First-principles data

Experimentally, CdTe (F-43m) has a hole mass of 0.72 m_e, a shear modulus of 14.2 GPa, a Young's modulus of 37 GPa (zincblende), a C11 of 53.8 GPa (293 K) and a C12 of 36.5 GPa (single crystal, 293 K, ultrasonic). r²SCAN gives sphalerite-type CdTe a hole mass (harmonic mean over directions) of 0.206 m_e, a shear modulus (Hill average) of 14.15 GPa, a Young's modulus (Hill average) of 38.05 GPa, an elastic constant C11 of 51.89 GPa and an elastic constant C12 of 35.06 GPa.
SevenNet-l3i5 (machine-learned potential) predicts that TiCo6Al5 [Cmmm, orthorhombic] has a shear modulus (Hill average) of 73.24 GPa, a Young's modulus (Hill average) of 191.4 GPa, a Poisson's ratio (Hill average) of 0.307, a longitudinal speed of sound in a polycrystal of 6.488 km/s, a transverse speed of sound in a polycrystal of 3.423 km/s and an elastic Debye temperature of 499.4 K.
mBEEF predicts that K2SrCd2Te4 [C2/m, monoclinic] (-2.4% (010) biaxial strain) has a calculated smallest direct gap of 1.762 eV.
GGA-PBEsol gives YScTl2Se4 [P2/m] a bulk modulus of 47 GPa.
r²SCAN predicts that ordered Ba0.5Sr1.5Cd2Bi2S [Amm2, orthorhombic] has an energy of formation of -0.7 eV/atom.
r²SCAN predicts that chalcopyrite AgGaSe2 ([110], [001] shear strain component = +2.25%) has a hole mass (harmonic mean over directions) of 0.246 m_e, an energy relative to the unstrained cell of 0.840 meV/atom and a shear stress of 0.483 GPa.
GGA-PBEsol gives Ni8Ge [I4/mmm] a volume of 11 Å³/atom.
HSE12 predicts that ordered Cs0.25Rb0.75GdO2 [R-3m, rhombohedral] has a volume of 18 Å³/atom.
SevenNet-0 (machine-learned potential) predicts that Mn6S4SeTe [Cm] (+0.5% uniaxial strain along [001]) (remark: not the ground state) has a volume of 25 Å³/atom.
MACE-MPA-0 (machine-learned potential) predicts that CoNi2Cu5 [C2/m] has an energy of formation of 0.1 eV/atom.
r²SCAN predicts that Mn2Ir3Ge [P-3m1, trigonal] (P = 6 GPa) (remark: doubtful: two programs disagree under PBEsol) has a spin polarisation near the Fermi level of 99.84 %.
r²SCAN predicts that ordered Ga0.5Sc0.5N [P-3m1, trigonal] has a mean electron mass of 0.25 m_e.
GGA-PBEsol predicts that V2Al5Fe [Cmmm] has a volume of 14 Å³/atom.
vdW-DF-cx predicts that VCr7 [P4/mmm, tetragonal] has a density of states within about 0.2 eV of the Fermi level of 0.589 states/eV per atom.
r²SCAN+SOC gives HfPd8 [I4/mmm] (+1% uniaxial strain along [001]) a volume of 15 Å³/atom.
rVV10 predicts that C5H5N3O [P-1, triclinic] (P = 2 GPa) (remark: without LO-TO splitting) has a top optical phonon of 3451 cm-1.
Measurements on unstrained SiO2 (quartz, P3121) find a band gap of 9.0 eV (approximate). SCAN+rVV10 gives SiO2 [I41/amd] (+0.5% uniaxial strain along [100]) a calculated band gap of 6.3 eV.
PET-OMat-S (machine-learned potential) predicts that YMnIn [C2/m, monoclinic] has a lowest optical phonon at the zone centre (negative if imaginary) of 67.67 cm⁻¹.
rev-vdW-DF2 gives ordered Ge0.2Sn0.8S1.4Se0.6 [P3m1, trigonal] an energy of formation of -0.4 eV/atom.
SCAN+rVV10 predicts that PbMgS2 [I-42d, tetragonal] has a volume of 28 Å³/atom.
vdW-DF-cx gives MgCd2SnO4 [Imm2, orthorhombic] (P = 5 GPa) a density of states within about 0.2 eV of the Fermi level of 0.071 states/eV per atom.
r²SCAN+SOC gives Cu3Ag [I4/mmm, tetragonal] an energy of formation of 0.1 eV/atom.
Measurements on unstrained HfRh (phase not stated) find a Debye temperature of 270 K (calorimetric, annealed 3 h at 1600 °C, low-temperature specific heat). GGA-PBEsol gives HfRh [P4/mmm, tetragonal] (at the lattice parameters of TaRh) an elastic constant C44 of 60.88 GPa, a transverse speed of sound in a polycrystal of 1.893 km/s and an elastic Debye temperature of 256.3 K.
rev-vdW-DF2 predicts that CrPS3 [C2/m, monoclinic] has a density of states within about 0.2 eV of the Fermi level of 0.440 states/eV per atom, a spin polarisation near the Fermi level of -3.96 % and a largest spin moment on one atom of 2.636 μB.
GGA-PBEsol predicts that IrRh6Cd [P4/mmm, tetragonal] (at the lattice parameters of IrRh6Zn) has a shear modulus (Hill average) of 156.8 GPa, a Young's modulus (Hill average) of 405.0 GPa, an elastic constant C11 of 487.6 GPa, an elastic constant C12 of 245.1 GPa, an elastic constant C13 of 247.6 GPa and an elastic constant C33 of 461.2 GPa.
PET-OMat-S (machine-learned potential) predicts that Zr3Pt2Si4 [C2/m, monoclinic] (+0.75% (010) biaxial strain) has a volume of 17 Å³/atom.
PET-MAD-S 1.6 (machine-learned potential) predicts that ordered NbSe0.5S0.5 [Cm, monoclinic] (-2% (001) biaxial strain) has a volume of 16 Å³/atom.
PET-OMat-S (machine-learned potential) predicts that RhPt2Cu4Ni [I4/mmm] (-0.5% biaxial strain in the (001) plane) has an energy relative to the unstrained cell of 0.291 meV/atom and a mean in-plane stress, positive in tension of -0.722 GPa.
HSE predicts that In4Sn4BiSb3 [Pm, monoclinic] has a density of states within about 0.4 eV of the Fermi level of 0.346 states/eV per atom.
r²SCAN+D3(BJ) gives ordered Sn0.5Ge0.5Bi2Te4 [Cm, monoclinic] (under uniaxial strain of +3% in the [010] direction) a lattice constant a of 28.13 Å, a lattice constant b of 4.491 Å, a lattice constant c of 7.495 Å, a density of 7.200 g/cm³, a mean distance to the nearest neighbour of 3.023 Å and a shortest distance from Bi to its first shell of neighbours of 3.041 Å.
MACE-MPA-0 (machine-learned potential) gives SrCu2S4 [I4_1/a, tetragonal] a lowest optical phonon at the zone centre (negative if imaginary) of 44.35 cm⁻¹.
SG4 predicts that CaPbTe2 [P4/mmm, tetragonal] has an elastic constant C33 of 113.7 GPa, an elastic constant C44 of 12.44 GPa, a Poisson's ratio (Hill average) of 0.268, a longitudinal speed of sound in a polycrystal of 3.419 km/s, a transverse speed of sound in a polycrystal of 1.925 km/s and an elastic Debye temperature of 200.2 K.